Simulation summary

Calculations on adsorbed Si2H6 on a dried amorphous SiO2 surface having strained, exposed Si atoms and 1.4 free OH groups per nm² (molecularly adsorbed at 0.69 per nm²) with r²SCAN+rVV10 (remark: one small patch, and a learned potential made the glass; the surface is metastable, as it has a lower form; at best metastable, as a reacted form is lower in r2SCAN+rVV10) yield a ΔE_vac on adsorption of -0.08 eV.

Calculations on Si2H6 adsorbate on a fluorinated wurtzite-type ZnO(10-10) slab, 11.9 F atoms/nm² (molecularly adsorbed at 0.75 per nm²) with r²SCAN+rVV10 (remark: the surface is metastable, as it has a lower form; at best metastable, as a reacted form is lower in r2SCAN+rVV10) yield a ΔE_vac on adsorption of -0.35 eV.